Computed values

According to r²SCAN+rVV10, a surface W atom (bonded to 10 W, and to O of the adsorbate; 0.3 Å above the adsorbate-free surface's top heavy atom) beside reacted Si(OEt)4 (split into C6H15O3Si (on W) and C2H5O (on W)) on clean W(110) (adsorbed at a surface density of 0.88 × 10¹⁴ per cm²) (remark: other products may be lower) has a shortest bond length W-W of 2.73 Å, a longest bond length W-W of 3.32 Å and a bond length W-O (to the adsorbate) of 1.87 Å.